Computed values

At the r2SCAN level, the (100) surface of Pt4Cu5 in I4/mmm (15.8 Å film) shows a vacuum work function of 4.80 eV.
At the HSE06 level, the (11-20) surface of SrMgZn2Ge2 in P-3m1 (10.7 Å film) shows a density of states within about 0.2 eV of the Fermi energy of 0.059 states/eV per atom.